Calculated properties

CaNb2O4 [Pmm2, No. 25], temperature: 300
functional: Boltzmann equation in PET-MAD, on a structure that the potential relaxed and DFT didn't
lattice thermal conductivity in its best direction at 300 K by the Boltzmann equation in a learned potential: 28.01 W/(m K)
lattice thermal conductivity in its worst direction at 300 K by the Boltzmann equation in a learned potential: 10.87 W/(m K)
ratio of the best direction's lattice thermal conductivity to the worst's at 300 K by the Boltzmann equation in a learned potential: 2.58
mean lattice thermal conductivity with one isotope of each element at 300 K by the Boltzmann equation in a learned potential: 21.83 W/(m K)
share of the lattice thermal conductivity that is tunnelling between modes at 300 K by the Boltzmann equation in a learned potential: 0.97 %
share of the heat-carrying phonons' scattering that is by four-phonon collisions at 300 K by the Boltzmann equation in a learned potential: 3.4 %